At the MACE-MPA-0+D3(BJ) (machine-learned potential) level, cubic Ba2AlNbO6 (space group Fm-3m, cubic) shows an atomic volume of 12.8 Å^3/atom. At the r²SCAN level, trigonal Pb3Se2Te (space group P-3m1, trigonal) shows an atomic volume of 31.2 Å^3/atom. At the LDA level, CuSiP2 (space group I-42d) shows an atomic volume of 17.2 Å^3/atom. At the GGA-PBEsol level, tetragonal WCo3Al2 (space group P4/mmm, tetragonal) (+0.75% biaxial strain in the (001) plane) shows an atomic volume of 11.8 Å^3/atom.